Q: What does RPBE//r2SCAN+rVV10 give for the reaction Ga* + 3 F* + 2 Htfac(g) → Ga vacancy + GaF(tfac)2(g) + 2 HF(g) (tfac = trifluoroacetylacetonate) at a top Ga atom (originally bonded to 5 F) on GaF3(01-12) slab at its fivefold-coordinated site (2.01 nm² surface cell) (remark: r2SCAN+rVV10 missed its lab check on which materials etch)?
A: The overall reaction energy per atom removed is 1.91 eV.

Task: estimate the r2SCAN+rVV10 result for the reaction Hf* + 4 F* + 2 Sn(acac)2(g) → Hf vacancy + HfF2(acac)2(g) + 2 SnF(acac)(g) at a top Hf atom (originally bonded to 6 F; already out on the surface, 6.3 Å from its lattice site) on fluorinated monoclinic HfO2(-111), with 18.3 F per nm² (in a rebuilt form of the surface, 1.31 nm² cell) (remark: this method missed its lab check on which materials etch; the surface has many rebuilt forms, and lower ones may exist; the surface is metastable, as it has a lower form).
Answer: overall reaction energy per atom removed 1.56 eV

Q: What does r2SCAN+rVV10 give for the reaction Al* + 3 F* + 2 iPrOH(g) → Al vacancy + AlF(OiPr)2(g) + 2 HF(g) at a top Al atom (originally bonded to 6 F) on 6-fold site of α-AlF3(01-12) (1.92 nm² surface cell) (remark: this method missed its lab check on which materials etch)?
A: The overall reaction energy per atom removed is 6.72 eV.

Task: estimate the ωB97M-V//r2SCAN+rVV10 result for the reaction Hf* + 4 F* + 2 Si(CH3)3(OCH3)(g) → Hf vacancy + HfF2(OCH3)2(g) + 2 SiF(CH3)3(g) at a top Hf atom (originally bonded to 6 F) on HfF4(-111) (1.78 nm² cell) (remark: r2SCAN+rVV10 missed its lab check on which materials etch).
Answer: overall reaction energy per atom removed 2.67 eV

Task: estimate the ωB97M-V//r2SCAN+rVV10 result for the reaction Sn* + 4 F* + 2 Hdmae(g) → Sn vacancy + SnF2(dmae)2(g) + 2 HF(g) (dmae = 2-dimethylaminoethoxide) at a top Sn atom (originally bonded to 6 F) on SnF4(001) (1.65 nm² cell) (remark: r2SCAN+rVV10 missed its lab check on which materials etch).
Answer: overall reaction energy per atom removed 3.00 eV